We ran r²SCAN on a Ba(Zr) center in ferroelectric orthorhombic ZrO2 (remark: this charge state isn't settled) and found that its distance from the Ba atom to its nearest neighbour, O (charge 0) is 2.46 Å and its displacement of the Ba atom from the lattice site (charge 0) is 0.47 Å. We ran HSE06 on a Ba(Y) center in trigonal YOF and found that its distance from the Ba atom to its nearest neighbour, O (charge +3) is 2.48 Å, its displacement of the Ba atom from the lattice site (charge +3) is 0.03 Å, its distance from the Ba atom to its nearest neighbour, O (charge +2) is 2.48 Å, its displacement of the Ba atom from the lattice site (charge +2) is 0.16 Å, its distance from the Ba atom to its nearest neighbour, O (charge +1) is 2.49 Å and its displacement of the Ba atom from the lattice site (charge +1) is 0.10 Å.